{"formula": "SiH/BiITe bilayer", "xc": "HSE06 with r2SCAN's spin-orbit shift", "calculated band gap of BiITe [eV]": 1.17, "calculated band gap of SiH [eV]": 2.91}